Crystal	Symmetry	Functional	Result
RbHgSbCl6	P312	r2SCAN+rVV10	Vzz at the Hg nucleus 0.53 ×10²¹ V/m²; asymmetry parameter η of the Hg EFG tensor 0.00
CuAgAu	C2/m	r2SCAN	Vzz at the Au nucleus 6.80 ×10²¹ V/m²; asymmetry parameter η of the Au EFG tensor 0.77; size of the Au NMR quadrupolar coupling CQ 90.0 MHz; max. NQR freq. (Au) 49.2 MHz
SrAgAuZn2	Imm2	r2SCAN	Vzz at the Au nucleus -16.2 ×10²¹ V/m²; asymmetry parameter η of the Au EFG tensor 0.27; size of the Au NMR quadrupolar coupling CQ 214 MHz; max. NQR freq. (Au) 108 MHz
Ag2CuHgF6	P21/c	r2SCAN+U	Vzz at the Hg nucleus -28.3 ×10²¹ V/m²; asymmetry parameter η of the Hg EFG tensor 0.21; size of the Hg NMR quadrupolar coupling CQ 265 MHz; max. NQR freq. (Hg) 134 MHz
LaY2PdPt2Sn3	Amm2	r2SCAN	Vzz at the Pt nucleus 30.4 ×10²¹ V/m²; asymmetry parameter η of the Pt EFG tensor 0.00
ZrPt2Cu	P4/mmm	r2SCAN	Vzz at the Pt nucleus -17.9 ×10²¹ V/m²; asymmetry parameter η of the Pt EFG tensor 0.00
CsAu	Cmcm	r2SCAN	Vzz at the Au nucleus 18.8 ×10²¹ V/m²; asymmetry parameter η of the Au EFG tensor 0.65
Au4SnSb	F-43m	r2SCAN	Vzz at the Au nucleus -27.5 ×10²¹ V/m²; asymmetry parameter η of the Au EFG tensor 0.00; size of the Au NMR quadrupolar coupling CQ 364 MHz; max. NQR freq. (Au) 182 MHz
RbTlHg2F8	P2/m	r2SCAN	Vzz at the Hg nucleus -37.6 ×10²¹ V/m²; asymmetry parameter η of the Hg EFG tensor 0.47; size of the Hg NMR quadrupolar coupling CQ 352 MHz; max. NQR freq. (Hg) 182 MHz
Ca4RhAu2	R-3m	r2SCAN	Vzz at the Au nucleus -5.31 ×10²¹ V/m²; asymmetry parameter η of the Au EFG tensor 0.00; size of the Au NMR quadrupolar coupling CQ 70.2 MHz; max. NQR freq. (Au) 35.1 MHz
LaHfZrIr2	I-4m2	r2SCAN	Vzz at the Hf nucleus 21.3 ×10²¹ V/m²
CuHgInTe3	Cm	r2SCAN+rVV10	Vzz at the Hg nucleus -8.21 ×10²¹ V/m²; asymmetry parameter η of the Hg EFG tensor 0.63
KNiIrF6	Imma	r2SCAN+U	Vzz at the Ir nucleus 9.54 ×10²¹ V/m²; asymmetry parameter η of the Ir EFG tensor 0.29; size of the Ir NMR quadrupolar coupling CQ 188 MHz; max. NQR freq. (Ir) 95.5 MHz
Ir3Se8	R-3	r2SCAN	Vzz at the Ir nucleus 9.58 ×10²¹ V/m²; asymmetry parameter η of the Ir EFG tensor 0.83; size of the Ir NMR quadrupolar coupling CQ 189 MHz; max. NQR freq. (Ir) 105 MHz
NiAuF	Pmn21	r2SCAN	Vzz at the Au nucleus 23.5 ×10²¹ V/m²; asymmetry parameter η of the Au EFG tensor 0.23
Rh6Ir2Cu	C2/m	r2SCAN	Vzz at the Ir nucleus -3.96 ×10²¹ V/m²; asymmetry parameter η of the Ir EFG tensor 0.58; size of the Ir NMR quadrupolar coupling CQ 78.1 MHz; max. NQR freq. (Ir) 41.2 MHz